DFT results

When B3 Co1 Hf1 (Cmcm) is calculated with r2SCAN meta-GGA, the enthalpy of formation is -0.7 eV per atom. When Mo1 Ta1 W2 (F-43m) is calculated with r2SCAN meta-GGA, the mean Ta Bader volume is 14.3 Å³, the mean W Bader volume is 17.4 Å³ and the mean Mo Bader volume is 15.8 Å³. When Ag3 O4 P1 (C2/c) is calculated with r2SCAN shifted to the HSE06 gap, the n(0) is 2.01, the ε_inf is 4.06, the refractive index at a wavelength of 589 nm is 2.10, the optical anisotropy Δn in the long-wavelength limit is 0.035, the 589 nm birefringence is 0.049 and the direct absorption onset at α = 1 μm⁻¹ is 2.76 eV. Experimentally, Ag3 O4 P1 (cubic, H2_1 type) has a refractive index of 1.975 (at 589 nm). We ran r2SCAN+U on Be3 Fe4 O12 Se1 Si3 (P2) and found that its E(VB) − E(VB−1) in the spin channel of the valence-band maximum is 0.00 eV. We ran r2SCAN meta-GGA on Ir3 La2 Rh1 Si4 (P-4m2) and found that its shear modulus of elasticity is 66.2 GPa, its Young's modulus of elasticity is 176 GPa, its Poisson's ratio ν is 0.33, its density ρ is 10.1 g cm⁻³, its modulus of hydrostatic compression is 170 GPa and its Ranganathan–Ostoja-Starzewski anisotropy index is 0.15. When Pd4 Se8 Sn1 (F-43m) is calculated with r2SCAN meta-GGA, the small-sphere absorption in water over the 400–700 nm range is 19 μm²/μm³ and the small-sphere absorption in water over the 700–1350 nm range is 10 μm²/μm³. We ran r2SCAN meta-GGA on Co1 Cr1 Ga1 Mn1 (F-43m) and found that its magnetic polarization J is 0.25 T and its P(EF) is 62 %. We ran r2SCAN+U on Ba3 O9 Pu1 Sc2 (P-3m1) and found that its magnetic polarization J is 0.11 T.